DFT results

DFT (r2SCAN) gives RuB (P63/mmc) a D(E) averaged from about 0.2 eV below to about 0.2 eV above EF of 0.238 states/eV per atom, a mean Fermi velocity ⟨vF⟩ of 7.172 10⁵ m/s, a G_VRH of 220.2 GPa, an isotropic Young's modulus in the Voigt–Reuss–Hill (VRH) scheme of 537.4 GPa, a total energy with respect to the P-6m2 structure of 68.64 meV/atom and a Poisson's ratio (Hill) of 0.221.

rVV10 predicts that 3R-tantalum(IV) selenide (at 2 GPa) has a D(E) averaged from about 0.2 eV below to about 0.2 eV above EF of 0.832 states/eV per atom and a mean Fermi velocity ⟨vF⟩ of 2.625 10⁵ m/s.

r2SCAN+D3(BJ)-ATM+SOC predicts that Ta2Nb2AsSb3 (Pmm2) has a D(E) averaged from about 0.2 eV below to about 0.2 eV above EF of 0.207 states/eV per atom.

TM predicts that hexagonal Sb2Te (P-3m1) (-0.8% uniaxial strain along [1-100]) has a D(E) averaged from about 0.2 eV below to about 0.2 eV above EF of 0.077 states/eV per atom.

v2-sregTM gives MnCo4Ga3 (R-3m) (-3.6% biaxial strain in the (0001) plane) a D(E) averaged from about 0.2 eV below to about 0.2 eV above EF of 0.552 states/eV per atom, a spin polarisation near the Fermi level of 41.94 % and a largest local magnetic moment (spin contribution) of 2.897 μB.

OFR2 predicts that TiCuAl2 (P4/mmm) (on the lattice of ScCuAl2) has a D(E) averaged from about 0.2 eV below to about 0.2 eV above EF of 0.533 states/eV per atom and a mean Fermi velocity ⟨vF⟩ of 4.239 10⁵ m/s.

hybrid DFT (HSE06) gives Mg3RhCu2 (P4/mmm) a D(E) averaged from about 0.2 eV below to about 0.2 eV above EF of 0.250 states/eV per atom.

DFT (r2SCAN) predicts that Hf2ZrSe2Te4 (P3m1) (+1.6% uniaxial strain along [11-20], other dimensions held) has a D(E) averaged from about 0.2 eV below to about 0.2 eV above EF of 0.136 states/eV per atom.

WC predicts that ZnCu6Si (P-6m2) has a D(E) averaged from about 0.2 eV below to about 0.2 eV above EF of 0.295 states/eV per atom.

optB88-vdW gives Mg2Pd2Sn (Immm) (on the lattice of Mg2Pd2Ga) a D(E) averaged from about 0.2 eV below to about 0.2 eV above EF of 0.396 states/eV per atom.

WC predicts that LiRh2NiC (P4/mmm) (on the lattice of MgRh2NiC) has a D(E) averaged from about 0.2 eV below to about 0.2 eV above EF of 0.874 states/eV per atom and a largest local magnetic moment (spin contribution) of 0.000 μB.

HSE03 gives VNiGa (I4mm) (on the lattice of VRuGa) a D(E) averaged from about 0.2 eV below to about 0.2 eV above EF of 0.788 states/eV per atom and a mean Fermi velocity ⟨vF⟩ of 3.572 10⁵ m/s.

DFT-LDA predicts that SnGe (P63mc) (+1% uniaxial strain along [0001], other dimensions held) has a D(E) averaged from about 0.2 eV below to about 0.2 eV above EF of 0.053 states/eV per atom.

hybrid DFT (HSE06) gives W2IrPt (Cmmm) a D(E) averaged from about 0.2 eV below to about 0.2 eV above EF of 0.394 states/eV per atom.

DFT (PBEsol) gives C54 titanium digermanide (+2% biaxial strain in the (100) plane, other dimensions held) a D(E) averaged from about 0.2 eV below to about 0.2 eV above EF of 0.391 states/eV per atom, an E_strain of 12.35 meV/atom and a mean biaxial stress (tension positive) of 5.947 GPa.

r2SCAN+SOC predicts that Hf2TiN (Immm) has a D(E) averaged from about 0.2 eV below to about 0.2 eV above EF of 0.497 states/eV per atom and a mean Fermi velocity ⟨vF⟩ of 3.709 10⁵ m/s.

r2SCAN+SOC gives TiRhPtIn (I-4m2) (on the lattice of ScRhPtIn) a D(E) averaged from about 0.2 eV below to about 0.2 eV above EF of 0.649 states/eV per atom and a mean Fermi velocity ⟨vF⟩ of 2.192 10⁵ m/s.

r2SCAN+rVV10+SOC predicts that Sr3Ga2SnSi (Imm2) (+2.25% shear strain between [001] and [100]) has a D(E) averaged from about 0.2 eV below to about 0.2 eV above EF of 0.277 states/eV per atom, an E_strain of 1.414 meV/atom and a stress in shear of 0.701 GPa.

r2SCAN+SOC gives Cu2HgSnSTe3 (Cm) a D(E) averaged from about 0.2 eV below to about 0.2 eV above EF of 0.048 states/eV per atom.

MS-PBEl predicts that Mg2Pd3As (R-3m) has a D(E) averaged from about 0.2 eV below to about 0.2 eV above EF of 0.485 states/eV per atom.

WC predicts that WSi2C3 (Imm2) (+1.5% uniaxial strain along [001]) has a D(E) averaged from about 0.2 eV below to about 0.2 eV above EF of 0.437 states/eV per atom.

HSEsol gives ZrAuAl (P63/mmc) (+3% uniaxial strain along [11-20]) a D(E) averaged from about 0.2 eV below to about 0.2 eV above EF of 0.607 states/eV per atom, an E_strain of 10.38 meV/atom and an axial stress under uniaxial loading (tensile positive) of 5.079 GPa.

optPBE-vdW predicts that Ga3AsBi2 (P3m1) has a D(E) averaged from about 0.2 eV below to about 0.2 eV above EF of 0.143 states/eV per atom.

LDA (VWN) gives MnPd2In (Fm-3m) (at 5 GPa) a D(E) averaged from about 0.2 eV below to about 0.2 eV above EF of 0.494 states/eV per atom, a mean Fermi velocity ⟨vF⟩ of 6.611 10⁵ m/s, a spin polarisation near the Fermi level of -24.18 % and a largest local magnetic moment (spin contribution) of 3.812 μB. As measured, MnPd2In (cubic, Fm-3m) at ambient pressure has an ordered moment of 4.3 μB (for Mn, 4.2 K).